{"compound": "solid Al2(C12H18N2O2)(Me)4 (C12H18N2O2 has SMILES CC([O-])=CC(C)=NCCN=C(C)C=C(C)[O-])", "system": "crystalline molecular solid, P-1 symmetry, primitive-cell Z = 1", "method": "rev-vdW-DF2", "remark": "this method missed its lab check on differences between like compounds; melting and decomposition are ignored; this method overstates metal-organics' vapor pressures, on average over tenfold; a very soft mode may overstate the entropy and pressure; this functional's sublimation energies depend on the pseudopotentials", "decimal logarithm of the saturated vapour pressure in Pa at 25 °C": -7.4, "decimal logarithm of the saturated vapour pressure in Pa at 125 °C": -0.5, "decimal logarithm of the saturated vapour pressure in Pa at 175 °C": 1.8, "decimal logarithm of the saturated vapour pressure in Pa at 225 °C": 3.6, "sublimation temperature at 1 Torr vapor pressure [K]": 456}
{"compound": "solid Al2(NHtBu)2Cl4", "system": "P21/c molecular solid, 2 f.u. in each primitive cell, hypothetical packing borrowed from the analogous gallium compound", "method": "PBE0-D4//rev-vdW-DF2", "remark": "the same calculation in rev-vdW-DF2 missed its lab check on differences between like compounds; melting and decomposition are ignored; this method overstates metal-organics' vapor pressures, on average over tenfold; a very soft mode may overstate the entropy and pressure", "decimal logarithm of the saturated vapour pressure in Pa at 25 °C": -1.1, "decimal logarithm of the saturated vapour pressure in Pa at 100 °C": 2.5, "decimal logarithm of the saturated vapour pressure in Pa at 150 °C": 4.1, "decimal logarithm of the saturated vapour pressure in Pa at 200 °C": 5.4, "sublimation temperature at 1 Torr vapor pressure [K]": 365}
{"compound": "solid Zr(C7H7)(C5H4Me) (C7H7 has SMILES C1=CC=C[CH-]C=C1)", "system": "P21/c phase, molecular solid, 4 formula units in each primitive cell", "method": "r2SCAN+rVV10//rev-vdW-DF2", "remark": "the same calculation in rev-vdW-DF2 missed its lab check on differences between like compounds; melting and decomposition are ignored; a very soft mode may overstate the entropy and pressure", "decimal logarithm of the saturated vapour pressure in Pa at 25 °C": -2.7, "decimal logarithm of the saturated vapour pressure in Pa at 75 °C": -0.1, "decimal logarithm of the saturated vapour pressure in Pa at 125 °C": 1.9, "decimal logarithm of the saturated vapour pressure in Pa at 175 °C": 3.4, "sublimation temperature at 1 Torr vapor pressure [K]": 404}
{"compound": "bulk solid Si2Br6", "system": "crystalline molecular solid, C2/m symmetry, primitive-cell Z = 1", "method": "r2SCAN-D4//rev-vdW-DF2", "remark": "the same calculation in rev-vdW-DF2 missed its lab check on differences between like compounds; melting and decomposition are ignored", "decimal logarithm of the saturated vapour pressure in Pa at 25 °C": 2.5, "decimal logarithm of the saturated vapour pressure in Pa at 75 °C": 4.2, "decimal logarithm of the saturated vapour pressure in Pa at 125 °C": 5.5, "sublimation temperature at 1 Torr vapor pressure [K]": 289}
{"compound": "solid AlCl3", "system": "layered structure, space group C2/m, 2 formula units per primitive cell", "method": "r2SCAN-D4//rev-vdW-DF2", "remark": "the same calculation in rev-vdW-DF2 missed its lab check on differences between like compounds; melting and decomposition are ignored", "decimal logarithm of the saturated vapour pressure in Pa at 25 °C": -1.6, "decimal logarithm of the saturated vapour pressure in Pa at 100 °C": 2.4, "decimal logarithm of the saturated vapour pressure in Pa at 150 °C": 4.3, "decimal logarithm of the saturated vapour pressure in Pa at 200 °C": 5.7, "sublimation temperature at 1 Torr vapor pressure [K]": 367}
{"compound": "bulk solid Ti(C7H13BN)Cl3", "system": "P21 molecular crystal, primitive cell of 2 formula units", "method": "PBE0-D4//rev-vdW-DF2", "remark": "the same calculation in rev-vdW-DF2 missed its lab check on differences between like compounds; melting and decomposition are ignored; this method overstates metal-organics' vapor pressures, on average over tenfold", "decimal logarithm of the saturated vapour pressure in Pa at 25 °C": 0.9, "decimal logarithm of the saturated vapour pressure in Pa at 50 °C": 2.1, "decimal logarithm of the saturated vapour pressure in Pa at 100 °C": 3.9, "decimal logarithm of the saturated vapour pressure in Pa at 150 °C": 5.3, "sublimation temperature at 1 Torr vapor pressure [K]": 324}
{"compound": "solid Ga(PMe3)H3", "system": "P21/m phase, molecular solid, 2 formula units in each primitive cell", "method": "PBE0-D4//rev-vdW-DF2", "remark": "the same calculation in rev-vdW-DF2 missed its lab check on differences between like compounds; melting and decomposition are ignored; this method overstates metal-organics' vapor pressures, on average over tenfold", "decimal logarithm of the saturated vapour pressure in Pa at -25 °C": -2.1, "decimal logarithm of the saturated vapour pressure in Pa at 25 °C": 0.8, "decimal logarithm of the saturated vapour pressure in Pa at 75 °C": 2.9, "sublimation temperature at 1 Torr vapor pressure [K]": 328}
{"compound": "solid B3N3H3Br3 (SMILES BrB1NB(Br)NB(Br)N1)", "system": "Pnma molecular crystal, 4 f.u. per primitive cell", "method": "r2SCAN+rVV10//rev-vdW-DF2", "remark": "the same calculation in rev-vdW-DF2 missed its lab check on differences between like compounds; melting and decomposition are ignored", "decimal logarithm of the saturated vapour pressure in Pa at 25 °C": -1.1, "decimal logarithm of the saturated vapour pressure in Pa at 50 °C": 0.1, "decimal logarithm of the saturated vapour pressure in Pa at 100 °C": 2.1, "decimal logarithm of the saturated vapour pressure in Pa at 150 °C": 3.5, "sublimation temperature at 1 Torr vapor pressure [K]": 375}
{"compound": "solid Ga2(OSiMe3)2Cl4", "system": "P21/c molecular solid, 2 f.u. in each primitive cell, hypothetical packing borrowed from the analogous aluminum compound", "method": "PBE0-D4//rev-vdW-DF2", "remark": "the same calculation in rev-vdW-DF2 missed its lab check on differences between like compounds; melting and decomposition are ignored; this method overstates metal-organics' vapor pressures, on average over tenfold", "decimal logarithm of the saturated vapour pressure in Pa at 25 °C": -1.0, "decimal logarithm of the saturated vapour pressure in Pa at 75 °C": 1.6, "decimal logarithm of the saturated vapour pressure in Pa at 125 °C": 3.6, "sublimation temperature at 1 Torr vapor pressure [K]": 360}
{"compound": "solid Zn(hfac)2", "system": "ordered model of a disordered molecular solid, C2/c symmetry, primitive-cell Z = 4", "method": "r2SCAN+rVV10//rev-vdW-DF2", "remark": "the same calculation in rev-vdW-DF2 missed its lab check on differences between like compounds; melting and decomposition are ignored; a very soft mode may overstate the entropy and pressure", "decimal logarithm of the saturated vapour pressure in Pa at 25 °C": -4.8, "decimal logarithm of the saturated vapour pressure in Pa at 75 °C": -1.5, "decimal logarithm of the saturated vapour pressure in Pa at 125 °C": 1.0, "sublimation temperature at 1 Torr vapor pressure [K]": 427}
{"compound": "solid Ga(C5H11N)Cl3 (C5H11N has SMILES C1CCNCC1)", "system": "molecular crystal, space group P-1, 2 formula units per primitive cell", "method": "r2SCAN-D4//rev-vdW-DF2", "remark": "the same calculation in rev-vdW-DF2 missed its lab check on differences between like compounds; melting and decomposition are ignored; this method overstates metal-organics' vapor pressures, on average over tenfold", "decimal logarithm of the saturated vapour pressure in Pa at 25 °C": -2.8, "decimal logarithm of the saturated vapour pressure in Pa at 125 °C": 1.7, "decimal logarithm of the saturated vapour pressure in Pa at 175 °C": 3.2, "decimal logarithm of the saturated vapour pressure in Pa at 225 °C": 4.3, "sublimation temperature at 1 Torr vapor pressure [K]": 412}
{"compound": "solid Co2(CO)8", "system": "molecular crystal, space group P21/m, 4 formula units per primitive cell", "method": "rev-vdW-DF2", "remark": "this method missed its lab check on differences between like compounds; melting and decomposition are ignored; this method overstates metal-organics' vapor pressures, on average over tenfold; this functional's sublimation energies depend on the pseudopotentials", "decimal logarithm of the saturated vapour pressure in Pa at -50 °C": -1.7, "decimal logarithm of the saturated vapour pressure in Pa at 0 °C": 1.8, "decimal logarithm of the saturated vapour pressure in Pa at 25 °C": 3.1, "decimal logarithm of the saturated vapour pressure in Pa at 50 °C": 4.2, "sublimation temperature at 1 Torr vapor pressure [K]": 279}
{"compound": "bulk solid Ru(C6H4F3S)(C5H5)", "system": "P-1 phase, molecular solid, 2 formula units in each primitive cell", "method": "rev-vdW-DF2", "remark": "this method missed its lab check on differences between like compounds; melting and decomposition are ignored; this method overstates metal-organics' vapor pressures, on average over tenfold; this functional's sublimation energies depend on the pseudopotentials", "decimal logarithm of the saturated vapour pressure in Pa at 25 °C": 0.1, "decimal logarithm of the saturated vapour pressure in Pa at 75 °C": 2.4, "decimal logarithm of the saturated vapour pressure in Pa at 125 °C": 4.1, "sublimation temperature at 1 Torr vapor pressure [K]": 341}
{"compound": "bulk solid Sc(C5H5)3", "system": "molecular crystal, space group P212121, 4 formula units per primitive cell, hypothetical packing copied from the Yb analogue", "method": "PBE0-D4//rev-vdW-DF2", "remark": "the same calculation in rev-vdW-DF2 missed its lab check on differences between like compounds; melting and decomposition are ignored; this method overstates metal-organics' vapor pressures, on average over tenfold", "decimal logarithm of the saturated vapour pressure in Pa at 25 °C": -1.6, "decimal logarithm of the saturated vapour pressure in Pa at 125 °C": 2.7, "decimal logarithm of the saturated vapour pressure in Pa at 175 °C": 4.1, "decimal logarithm of the saturated vapour pressure in Pa at 225 °C": 5.2, "sublimation temperature at 1 Torr vapor pressure [K]": 382}
{"compound": "solid ZnCl2", "system": "layered structure, space group P42/nmc, 2 formula units per primitive cell", "method": "PBE0-D4//rev-vdW-DF2", "remark": "the same calculation in rev-vdW-DF2 missed its lab check on differences between like compounds; melting and decomposition are ignored", "decimal logarithm of the saturated vapour pressure in Pa at 25 °C": -11.7, "decimal logarithm of the saturated vapour pressure in Pa at 275 °C": -0.3, "decimal logarithm of the saturated vapour pressure in Pa at 325 °C": 0.9, "decimal logarithm of the saturated vapour pressure in Pa at 375 °C": 1.8, "sublimation temperature at 1 Torr vapor pressure [K]": 666}
{"compound": "solid Al(tmeda)H3", "system": "chain compound of P21/c symmetry, 4 formula units per primitive unit cell", "method": "r2SCAN-D4//rev-vdW-DF2", "remark": "the same calculation in rev-vdW-DF2 missed its lab check on differences between like compounds; melting and decomposition are ignored; this method overstates metal-organics' vapor pressures, on average over tenfold", "decimal logarithm of the saturated vapour pressure in Pa at 25 °C": -2.1, "decimal logarithm of the saturated vapour pressure in Pa at 75 °C": 0.5, "decimal logarithm of the saturated vapour pressure in Pa at 125 °C": 2.6, "decimal logarithm of the saturated vapour pressure in Pa at 175 °C": 4.1, "sublimation temperature at 1 Torr vapor pressure [K]": 386}
{"compound": "solid Pd(C8H8NO)2 (C8H8NO has SMILES CC([O-])=Cc1ccccn1)", "system": "P21/c phase, molecular solid, 2 formula units in each primitive cell", "method": "rev-vdW-DF2", "remark": "this method missed its lab check on differences between like compounds; melting and decomposition are ignored; this method overstates metal-organics' vapor pressures, on average over tenfold; this functional's sublimation energies depend on the pseudopotentials", "decimal logarithm of the saturated vapour pressure in Pa at 25 °C": -7.3, "decimal logarithm of the saturated vapour pressure in Pa at 150 °C": 0.2, "decimal logarithm of the saturated vapour pressure in Pa at 200 °C": 2.0, "decimal logarithm of the saturated vapour pressure in Pa at 250 °C": 3.5, "sublimation temperature at 1 Torr vapor pressure [K]": 475}
{"compound": "solid Al(C2H6Se)Cl3 (C2H6Se has SMILES C[Se]C)", "system": "molecular crystal, space group Pbcm, 4 formula units per primitive cell", "method": "r2SCAN+rVV10//rev-vdW-DF2", "remark": "the same calculation in rev-vdW-DF2 missed its lab check on differences between like compounds; melting and decomposition are ignored", "decimal logarithm of the saturated vapour pressure in Pa at 25 °C": -0.2, "decimal logarithm of the saturated vapour pressure in Pa at 75 °C": 2.1, "decimal logarithm of the saturated vapour pressure in Pa at 125 °C": 3.8, "sublimation temperature at 1 Torr vapor pressure [K]": 349}
{"compound": "solid C8H18Si2 (SMILES C[Si](C)(C)C#C[Si](C)(C)C)", "system": "P21/c phase, molecular solid, 2 formula units in each primitive cell", "method": "r2SCAN-D4//rev-vdW-DF2", "remark": "the same calculation in rev-vdW-DF2 missed its lab check on differences between like compounds; melting and decomposition are ignored; a very soft mode may overstate the entropy and pressure", "decimal logarithm of the saturated vapour pressure in Pa at -25 °C": 1.8, "decimal logarithm of the saturated vapour pressure in Pa at 25 °C": 4.2, "decimal logarithm of the saturated vapour pressure in Pa at 75 °C": 5.9, "sublimation temperature at 1 Torr vapor pressure [K]": 254}
{"compound": "solid Si2H6S (SMILES [SiH3]S[SiH3])", "system": "molecular crystal, space group Pbcn, 8 formula units per primitive cell", "method": "PBE0-D4//rev-vdW-DF2", "remark": "the same calculation in rev-vdW-DF2 missed its lab check on differences between like compounds; melting and decomposition are ignored", "decimal logarithm of the saturated vapour pressure in Pa at -100 °C": -1.5, "decimal logarithm of the saturated vapour pressure in Pa at -50 °C": 2.1, "decimal logarithm of the saturated vapour pressure in Pa at 0 °C": 4.4, "decimal logarithm of the saturated vapour pressure in Pa at 25 °C": 5.2, "sublimation temperature at 1 Torr vapor pressure [K]": 224}
{"compound": "solid Sn(C4H10Se)2Cl4 (C4H10Se has SMILES CC[Se]CC)", "system": "P21/c phase, molecular solid, 2 formula units in each primitive cell", "method": "PBE0-D4//rev-vdW-DF2", "remark": "the same calculation in rev-vdW-DF2 missed its lab check on differences between like compounds; melting and decomposition are ignored; this method overstates metal-organics' vapor pressures, on average over tenfold", "decimal logarithm of the saturated vapour pressure in Pa at 25 °C": -5.6, "decimal logarithm of the saturated vapour pressure in Pa at 175 °C": 2.6, "decimal logarithm of the saturated vapour pressure in Pa at 225 °C": 4.2, "decimal logarithm of the saturated vapour pressure in Pa at 275 °C": 5.5, "sublimation temperature at 1 Torr vapor pressure [K]": 436}
{"compound": "solid Mo(C4H6)3 (C4H6 has SMILES C=CC=C)", "system": "ordered model of a disordered molecular solid, P63/m symmetry, primitive-cell Z = 2", "method": "PBE0-D4//rev-vdW-DF2", "remark": "the same calculation in rev-vdW-DF2 missed its lab check on differences between like compounds; melting and decomposition are ignored; this method overstates metal-organics' vapor pressures, on average over tenfold", "decimal logarithm of the saturated vapour pressure in Pa at 25 °C": 1.0, "decimal logarithm of the saturated vapour pressure in Pa at 75 °C": 2.9, "decimal logarithm of the saturated vapour pressure in Pa at 125 °C": 4.4, "decimal logarithm of the saturated vapour pressure in Pa at 175 °C": 5.4, "sublimation temperature at 1 Torr vapor pressure [K]": 325}
{"compound": "solid Cu2(C10H17N2)2 (C10H17N2 has SMILES CC1(C)CC2CC(C)(C)[N-]C2=N1)", "system": "molecular crystal, space group Pbca, Z = 4", "method": "rev-vdW-DF2", "remark": "this method missed its lab check on differences between like compounds; melting and decomposition are ignored; this method overstates metal-organics' vapor pressures, on average over tenfold; this functional's sublimation energies depend on the pseudopotentials", "decimal logarithm of the saturated vapour pressure in Pa at 25 °C": -9.0, "decimal logarithm of the saturated vapour pressure in Pa at 200 °C": 0.6, "decimal logarithm of the saturated vapour pressure in Pa at 250 °C": 2.1, "decimal logarithm of the saturated vapour pressure in Pa at 300 °C": 3.4, "sublimation temperature at 1 Torr vapor pressure [K]": 524}
{"compound": "solid Ga(C3H9Sb)Cl3 (C3H9Sb has SMILES [CH3][Sb]([CH3])[CH3])", "system": "molecular crystal, space group Pnma, 4 formula units per primitive cell", "method": "PBE0-D4//rev-vdW-DF2", "remark": "the same calculation in rev-vdW-DF2 missed its lab check on differences between like compounds; melting and decomposition are ignored; this method overstates metal-organics' vapor pressures, on average over tenfold; a very soft mode may overstate the entropy and pressure", "decimal logarithm of the saturated vapour pressure in Pa at 25 °C": -5.0, "decimal logarithm of the saturated vapour pressure in Pa at 100 °C": -0.6, "decimal logarithm of the saturated vapour pressure in Pa at 150 °C": 1.4, "decimal logarithm of the saturated vapour pressure in Pa at 200 °C": 3.0, "sublimation temperature at 1 Torr vapor pressure [K]": 444}